Relaxed structures from a DFT study of Zn on Al's site near the interface of amorphous Al2O3 on amorphous InGaZnO4

They can include metastable forms and reference structures, such as a clean host or a free molecule. Learned potentials proposed many of the starting structures, and made any amorphous part.

A periodic cell (Al103Ga40In40O316Zn41, charge -1), relaxed in HSE06:
540
Lattice="11 11 0 -11 11 0 0 0 25.6374" pbc="T T T"
Ga -2.664 3.729 0.228
O -3.431 9.463 0.222
O 7.694 9.643 0.229
O 0.255 9.912 0.23
O 0.284 20.892 0.217
O 5.401 6.947 0.267
Ga -2.744 14.756 0.263
In 2.535 3.885 0.473
In 2.579 14.959 0.469
O -5.301 7.19 0.64
Zn -4.108 11.226 0.628
Zn 6.837 11.259 0.642
Zn 3.53 11.551 0.636
Zn -7.46 11.525 0.651
In 3.499 7.421 1.046
Ga -5.412 16.237 1.018
O -2.075 16.332 1.022
O -2.047 5.316 1.067
In -0.08 6.114 1.136
In -7.422 7.511 1.065
O 1.358 7.7 1.109
In -1.603 9.072 1.052
O -5.139 14.226 1.149
Ga 5.686 16.305 1.069
In -0.078 17.133 1.126
O 1.393 18.693 1.115
In -1.573 20.1 1.057
O 5.813 14.246 1.185
O 3.83 16.395 1.289
O 3.743 5.275 1.421
O -1.955 2.675 1.604
Zn -0.051 2.864 1.609
O -7.655 9.8 1.58
O 3.318 9.82 1.552
O -7.946 13.174 1.631
O 3.034 13.221 1.62
O -1.949 13.702 1.59
Zn -0.038 13.899 1.591
O 0.36 0.939 1.712
O 0.369 11.971 1.714
Zn -9.534 9.627 1.811
Zn 1.455 9.639 1.81
O 0.849 4.455 2.206
O 0.875 15.488 2.186
O -5.186 11.287 2.313
O 5.775 11.305 2.329
O -1.357 7.525 2.521
O -2.194 10.558 2.492
Ga -5.184 13.105 2.548
O -1.337 18.515 2.504
O 8.837 10.519 2.596
Ga 5.803 13.122 2.571
O -4.652 16.611 2.787
O -4.63 5.578 2.866
Zn -2.573 5.771 2.909
Zn -2.596 16.785 2.877
O 4.304 7.708 3.014
O -6.706 7.703 3.076
Ga -0.628 11.292 3.08
Ga 10.394 11.285 3.115
In 4.27 9.892 3.413
Ga -8.144 13.013 3.431
Ga 2.835 13.026 3.417
Zn -2.16 2.854 3.506
O 0.408 9.721 3.482
In -6.726 9.878 3.459
Zn -2.149 13.862 3.499
O 0.44 20.711 3.495
O 1.076 6.721 3.7
O 1.077 17.721 3.729
O -3.839 13.055 3.808
O 7.15 13.053 3.828
Ga -0.254 7.968 3.94
O -6.392 13.671 3.857
O 4.588 13.674 3.881
Zn -6.026 15.687 3.915
Ga -0.255 18.968 3.939
Ga 1.356 4.874 3.955
Zn 4.988 15.68 3.978
Ga 1.341 15.876 3.961
In -3.616 10.912 4.13
In 7.38 10.904 4.144
O -8.085 11.345 4.135
O 2.901 11.353 4.111
Zn 2.898 7.124 4.235
O -1.732 15.567 4.231
O -1.726 4.546 4.262
In -4.985 7.335 4.289
In 5.999 7.336 4.274
Zn 2.891 18.116 4.278
O 1.679 3.011 4.378
O -4.971 9.394 4.407
O 6.011 9.392 4.389
O 1.637 14.01 4.358
O -0.86 1.468 4.502
O -0.891 12.457 4.479
O 3.212 5.197 4.564
O 3.205 16.179 4.569
O -3.12 6.915 5.034
Zn -9.379 10.171 5.043
Zn 1.619 10.176 5.018
O -3.129 17.922 5.005
O -8.015 8.83 5.14
O 2.984 8.831 5.102
O -2.26 10.076 5.514
Ga -5.289 13.421 5.484
Ga 5.695 13.407 5.501
O -4.842 15.229 5.485
O 6.156 15.212 5.533
O 8.722 10.086 5.554
Zn 0.134 2.96 5.67
O -0.379 8.112 5.734
Zn 0.131 13.955 5.672
O -0.392 19.117 5.733
O 0.85 4.909 5.873
O -4.421 11.893 5.939
O 6.561 11.881 5.948
O 0.845 15.909 5.887
In -2.779 16.025 5.929
In -2.768 5.018 5.953
O -5.951 6.844 6.126
O 5.057 6.855 6.119
In 2.791 4.032 6.353
In 2.785 15.04 6.372
In -1.228 11.541 6.487
In 9.78 11.546 6.498
In -2.347 8.234 6.578
O -6.851 13.325 6.575
O 4.134 13.329 6.591
In -2.362 19.231 6.566
Zn 0.28 6.544 6.706
O -10.175 10.737 6.733
O 0.827 10.738 6.716
Zn 0.268 17.551 6.707
In -7.127 8.305 6.944
In 3.864 8.309 6.919
O -1.262 13.596 7.038
O -1.256 2.601 7.052
Zn 2.741 11.945 7.108
Zn -8.252 11.95 7.118
O 1.498 2.537 7.189
O 1.493 13.54 7.189
O -6.845 10.405 7.305
O 4.148 10.401 7.291
Zn -5.375 5.397 7.38
O -1.603 6.311 7.371
Zn -5.376 16.41 7.375
O -1.623 17.315 7.358
O 1.734 7.706 7.603
O 1.722 18.705 7.62
In -4.626 10.832 7.668
In 6.376 10.823 7.675
O -3.57 4.438 7.784
O -3.942 8.826 7.817
O 7.059 8.821 7.825
O -3.577 15.435 7.764
Ga 0.822 9.316 7.918
Ga 0.822 20.32 7.937
O 3.987 4.5 7.984
O 3.981 15.5 8.008
O -2.557 11.426 8.155
O 8.439 11.432 8.158
In -2.908 13.565 8.503
In 8.086 13.56 8.504
Ga -6.578 13.732 8.546
Ga 4.41 13.724 8.563
O -0.863 9.064 8.651
O -4.911 12.897 8.654
O 6.082 12.899 8.669
O -0.86 20.075 8.68
In 0.25 3.02 8.819
In 0.245 14.025 8.814
Zn -2.436 5.511 9.009
O -6.805 8.339 9.034
O 4.197 8.335 9.018
Zn -2.454 16.52 9
O -7.662 12.185 9.127
O 3.333 12.172 9.114
Ga -7.111 10.238 9.195
Ga 3.886 10.231 9.181
O -5.089 6.118 9.273
O 5.92 6.117 9.277
O -9.019 9.785 9.363
O 1.977 9.777 9.351
O -0.028 1.103 9.582
O -1.57 3.783 9.633
Zn 2.269 7.609 9.572
In -4.706 8.144 9.647
O -0.028 12.1 9.558
O -1.562 14.801 9.628
Zn 2.253 18.601 9.584
In 6.291 8.145 9.653
O -5.299 10.394 9.79
O 5.694 10.39 9.785
O 1.687 3.908 10
In -1.626 10.927 9.991
In 9.375 10.912 9.978
O 1.661 14.901 10.027
Ga -1.008 7.907 10.147
O -2.664 7.052 10.225
Zn -9.326 11.519 10.178
Zn 1.674 11.52 10.151
O -2.668 18.058 10.231
Ga -1.013 18.911 10.172
Ga 4.715 5.303 10.386
O 0.5 6.936 10.392
O -6.468 14.447 10.361
O 4.505 14.441 10.379
Ga 4.697 16.298 10.367
O 0.489 17.934 10.411
Zn -4.854 12.249 10.555
Zn 6.136 12.236 10.565
O -2.901 12.504 10.594
O 8.092 12.473 10.607
O 3.23 6.444 10.77
O 3.22 17.435 10.769
Ga 2.883 3.029 11.174
Ga 2.858 14.029 11.205
O -1.244 9.371 11.313
O -1.249 20.381 11.334
In 1.238 5.351 11.59
In 1.185 16.331 11.618
In -1.814 2.827 11.724
O -8.815 12.442 11.746
O 2.188 12.413 11.733
In -1.796 13.841 11.744
O -5.108 8.486 11.942
O -7.621 9.37 11.871
O 3.388 9.361 11.888
O -5.55 5.933 12.024
O 5.453 5.94 12.038
Zn -3.453 6.26 11.97
Ga -6.776 7.523 11.987
Ga 4.235 7.527 12.003
O 5.902 8.494 11.96
Zn -3.447 17.271 11.982
O -0.053 3.708 12.173
O -5.746 12.222 12.235
O 5.275 12.221 12.262
O -0.049 14.693 12.267
O -2.853 4.514 12.413
Zn -6.005 10.335 12.41
Zn 4.995 10.337 12.443
O -2.882 15.512 12.397
O 2.866 4.275 12.495
O 2.841 15.275 12.524
O -0.855 12.084 12.805
O -0.834 1.15 12.857
Ga 0.99 1.312 13.131
Ga -1.194 8.92 13.111
Ga 0.968 12.244 13.095
Ga -1.202 19.934 13.132
O -2.702 7.752 13.203
O -2.697 18.753 13.219
O 0.555 8.25 13.435
Ga -8.708 9.123 13.364
Ga 2.294 9.1 13.373
Zn 4.364 15.902 13.442
Zn 4.347 4.921 13.468
O 3.289 7.331 13.539
O 3.281 18.356 13.526
O 0.553 19.287 13.453
O 0.618 5.586 13.658
Ga -5.066 13.042 13.694
Ga 5.952 13.046 13.723
O 0.576 16.621 13.653
Ga -4.314 8.427 13.757
Ga 6.696 8.436 13.781
O -3.215 13.175 13.776
O 7.806 13.196 13.824
Al 0.01 3.988 13.919
O 1.54 10.731 13.966
O -9.44 10.777 13.955
O -5.125 14.842 14.021
O 5.892 14.851 14.021
Al -3.222 4.062 14.078
O -4.76 10.176 14.065
O 6.263 10.188 14.082
Al 0.078 14.99 14.058
Al -3.238 15.05 14.061
O 1.048 13.539 14.34
O 1.044 2.647 14.371
O -1.49 9.92 14.601
O 9.493 9.931 14.619
Al 0.67 6.954 14.668
Al 0.647 17.98 14.675
In -1.695 12.055 14.791
In 9.313 12.057 14.831
O -1.544 14.79 14.833
O -1.504 3.867 14.858
O -3.518 5.574 15.048
O -3.514 16.572 15.038
O -7.886 9.225 15.128
O 3.129 9.213 15.127
O -5.242 7.6 15.218
O 5.755 7.599 15.228
Al -7.344 7.497 15.337
O 4.156 5.697 15.394
Al 3.668 7.5 15.365
O -5.689 12.445 15.373
O 5.336 12.451 15.4
O 4.144 16.69 15.359
O -0.788 7.206 15.603
O -0.794 18.236 15.637
Al -9.033 10.442 15.7
Al 1.973 10.409 15.722
Al -4.825 10.921 15.664
Al 6.203 10.928 15.688
O 1.988 17.76 15.749
Al -5.155 5.664 15.837
O 1.997 6.759 15.757
Al -5.141 16.678 15.842
O 3.084 3.427 15.899
O 3.099 14.396 15.866
Al -1.141 8.944 16.049
Al 1.409 2.554 16.141
Al -2.349 6.47 16.076
Al 1.433 13.514 16.095
O 0.686 15.258 16.102
Al 2.47 16.039 16.1
Al -2.365 17.49 16.078
Al -1.169 19.972 16.093
Al 2.505 5.079 16.192
O -3.183 11.294 16.203
O 7.839 11.298 16.245
O -8.752 12.02 16.326
O 2.263 11.992 16.333
O -0.454 1.886 16.435
O 0.723 4.282 16.43
O -2.784 8.233 16.378
O 8.184 8.245 16.366
O 0.482 9.616 16.414
O -0.45 12.859 16.449
Al -6.393 13.753 16.432
O 0.472 20.669 16.386
Al 4.603 13.734 16.467
Al -1.145 3.578 16.702
Al -1.156 14.561 16.651
O -5.467 9.737 16.787
O 5.541 9.75 16.786
O -5.225 15.081 16.779
O 5.759 15.082 16.797
Al -4.471 8.209 16.922
Al 6.506 8.217 16.946
O -2.075 5.123 17.212
O -2.903 13.771 17.207
O 8.087 13.781 17.241
O -2.06 16.117 17.18
O -7.04 7.654 17.293
O 4.014 7.675 17.346
O -4.337 6.386 17.358
O -4.316 17.379 17.365
Al -3.701 4.286 17.639
Al -3.684 15.28 17.612
O 2.728 10.134 17.678
O -8.274 10.157 17.68
Al -6.81 9.3 17.837
Al -3.098 12.124 17.759
Al 7.897 12.135 17.804
Al 4.228 9.341 17.887
O -6.694 12.915 17.936
O 2.528 16.206 17.867
O 2.619 5.258 17.957
O 4.286 12.898 17.974
O 1.538 2.542 18.132
Al 1.015 9.537 18.136
O 1.545 13.573 18.066
Al 0.979 20.574 18.096
Al -8.365 12.048 18.165
Al 2.63 12.028 18.184
Al 2.733 17.87 18.335
O -0.719 3.474 18.548
Al 1.133 4.329 18.522
Al 2.865 6.901 18.484
O -0.681 14.494 18.484
O -0.82 20.07 18.542
O 1.434 7.904 18.627
O -0.768 9.062 18.613
O -4.509 11.511 18.636
Al -0.113 12.775 18.615
Al 1.148 15.294 18.624
O 1.372 18.937 18.56
Al -0.11 1.783 18.721
O -4.257 8.486 18.701
O 6.745 8.494 18.716
O 6.489 11.528 18.67
O -1.669 11.778 18.724
O 0.877 11.203 18.813
O 9.333 11.785 18.767
O 0.089 5.731 18.883
O -10.13 11.184 18.86
O 0.11 16.73 18.87
Al -3.788 6.775 19.137
Al -3.795 17.803 19.14
Al -1.548 16.023 19.206
O -3.532 4.736 19.338
Al -1.547 5.024 19.257
Al -0.291 7.407 19.296
O -3.494 15.661 19.316
O -2.059 17.809 19.31
Al -0.308 18.413 19.264
O -2.06 6.818 19.353
Al 5.099 12.444 19.52
Al -5.875 12.474 19.468
O -6.452 9.326 19.618
O 4.575 9.494 19.609
Al -1.522 10.283 19.651
Al 9.468 10.264 19.657
Al -4.622 9.943 19.78
Al 6.356 9.931 19.848
O 3.33 11.828 19.945
O -7.644 11.856 19.884
O 3.457 17.735 19.946
O 3.566 6.735 20.109
O 1.832 4.253 20.327
O -5.054 6.388 20.329
O 1.865 15.249 20.336
O 6.041 6.313 20.37
O 0.436 12.922 20.422
O -4.996 13.754 20.442
O 5.952 13.844 20.416
O 0.425 1.873 20.503
O 8 10.112 20.527
O -3.014 10.15 20.49
Al -6.156 7.754 20.733
Al -10.043 11.159 20.742
Al 0.947 11.212 20.702
O -8.935 9.732 20.844
O 1.937 9.713 20.777
Al -4.786 15.553 20.758
Al 6.146 15.641 20.776
Al -7.246 10.44 20.943
O -5.428 11.318 20.872
O -1.233 15.704 20.937
O -1.238 4.676 20.984
O 0.093 7.446 21.02
Al 3.651 10.286 20.978
O 5.7 11.401 20.96
Al 2.949 16.465 21.05
O 0.118 18.443 20.985
Al 2.933 5.421 21.079
O -0.6 10.423 21.093
O -0.56 21.316 21.082
Al 4.978 7.483 21.223
O -4.801 8.765 21.444
Al 1.278 3.012 21.457
O 6.22 8.776 21.491
Al 1.289 13.996 21.455
O 4.362 4.495 21.631
O 4.378 15.582 21.637
Al 6.602 12.762 21.741
Al 0.065 5.764 21.829
Al 1.628 8.166 21.769
Al -4.389 12.625 21.804
Al 0.073 16.754 21.795
Al 1.665 19.143 21.764
O -7.382 8.244 21.996
O 3.576 8.48 22.009
Al -3.415 9.607 22.12
O 1.848 6.301 22.163
Al 7.617 9.591 22.172
O -2.74 13.328 22.237
O 1.836 17.265 22.153
O -3.828 4.844 22.301
O 8.249 13.336 22.255
O -3.824 15.808 22.291
Al -2.144 4.167 22.434
Al -2.129 15.208 22.394
O 0.996 11.477 22.508
O -8.346 13.401 22.473
O 2.67 13.493 22.5
O 0.487 4.004 22.649
O -10.02 11.391 22.553
O 0.43 14.958 22.619
O -7.146 10.914 22.749
O 3.847 11.017 22.703
Al -0.406 10.258 22.862
Al -6.885 14.284 22.879
Al 4.14 14.365 22.898
Al -0.397 21.172 22.872
O 5.087 6.713 22.996
O -1.954 9.086 22.984
O -4.008 11.09 22.99
O -1.914 20.026 22.989
O -1.194 5.98 23.081
O 7.138 11.129 23.111
O -5.424 13.317 23.102
O 5.595 13.36 23.107
O -1.157 16.892 23.1
O 0.736 8.871 23.268
Al -8.557 11.812 23.296
Al 2.452 11.886 23.281
O 0.776 19.803 23.267
O -5.958 6.473 23.594
Al -6.848 7.932 23.625
Al -4.497 16.815 23.622
Al -4.423 5.76 23.704
Al -1.721 7.476 23.748
Al 4.141 8.099 23.652
Al -5.653 10.857 23.712
Al 5.348 10.972 23.667
Al 8.466 12.388 23.778
Al -1.722 18.404 23.764
Al -2.296 12.728 23.853
O -3.389 18.064 24.09
O -1.693 3.654 24.196
O -3.418 7.162 24.184
O -5.633 9.148 24.237
O 5.276 9.309 24.21
O -1.009 11.535 24.171
O 9.954 11.468 24.159
O -1.702 14.537 24.188
Al 0.073 3.928 24.321
Al 0.083 14.945 24.307
O -6.965 14.479 24.643
O 2.786 7.994 24.733
O 4.064 14.511 24.657
O 2.841 19.051 24.764
O 2.12 11.547 24.937
Al 1.015 8.392 24.994
O -8.874 11.537 24.96
Al -5.282 13.675 24.972
Al 5.715 13.703 25.025
O -4.429 15.563 24.974
Al 1.045 19.365 25.003
O -4.339 4.601 25.086
O 0.991 5.109 25.234
O -0.751 7.669 25.228
Al -4.448 8.217 25.177
Zn 6.588 8.275 25.236
O -5.812 11.821 25.211
O 5.17 11.893 25.208
O -3.507 12.958 25.151
O 7.486 12.986 25.153
O 0.998 16.127 25.213
O -0.727 18.642 25.227
O 0.55 2.555 25.325
O 0.551 13.577 25.318
Al 0.402 0.725 25.467
Al 0.422 11.748 25.483
